DFT results

Crystal & Method & Remark & Young's modulus [GPa] & Mean coordination & Mean bond length [Å] & Formation energy [eV/atom] & Pressure [GPa] \\
\hline
a-C$_{0.87}$H$_{0.13}$ (density 2.277 g/cm³) & r²SCAN+rVV10 & a learned potential made the glass & 286.913 & 3.273 & 1.463 & 0.446 & 2.247 \\
a-Si$_{0.56}$H$_{0.44}$ (density 1.927 g/cm³) & r²SCAN+rVV10 & a learned potential made the glass & 61.089 & 3.996 & 2.327 & 0.182 & 3.218 \\
amorphous B64N29H7 at 3.092 g/cm³ & r²SCAN+rVV10 & a learned potential made the glass & 597.505 & 4.698 & 1.635 & -0.327 & 26.043 \\
a-C–H (90 at.% C and 10 at.% H, density 2.555 g/cm³) & r²SCAN+rVV10 & a learned potential made the glass & 406.400 & 3.335 & 1.484 & 0.532 & 4.888 \\
amorphous B69H25Si6 at 1.876 g/cm³ & r²SCAN+rVV10 & a learned potential made the glass & 147.925 & 5.814 & 1.812 & 0.116 & 1.070 \\
a-Si$_{0.79}$N$_{0.16}$H$_{0.05}$ (density 2.418 g/cm³) & r²SCAN+rVV10 & a learned potential made the glass & 124.109 & 3.829 & 2.201 & -0.051 & 0.165 \\
a-Si$_{0.19}$C$_{0.73}$H$_{0.08}$ (density 2.901 g/cm³) & r²SCAN+rVV10 & a learned potential made the glass & 361.572 & 3.715 & 1.690 & 0.499 & 11.808 \\
a-Si$_{0.53}$B$_{0.47}$ (density 2.150 g/cm³) & r²SCAN+rVV10 & a learned potential made the glass & 138.946 & 4.777 & 2.062 & 0.317 & -4.653 \\
a-Si$_{0.42}$C$_{0.34}$N$_{0.24}$ (density 2.856 g/cm³) & r²SCAN+rVV10 & a learned potential made the glass & 264.234 & 3.610 & 1.804 & -0.209 & -1.210 \\
amorphous B78N22 at 2.123 g/cm³ & r²SCAN+rVV10 & a learned potential made the glass & 224.264 & 4.435 & 1.687 & -0.206 & -3.669 \\
a-B$_{0.67}$C$_{0.06}$H$_{0.27}$ (density 2.210 g/cm³) & r²SCAN+rVV10 & a learned potential made the glass & 286.612 & 5.907 & 1.743 & 0.196 & 15.767 \\
a-Si$_{0.16}$B$_{0.48}$C$_{0.18}$H$_{0.18}$ (density 1.914 g/cm³) & r²SCAN+rVV10 & a learned potential made the glass & 123.440 & 4.555 & 1.820 & 0.230 & -2.494 \\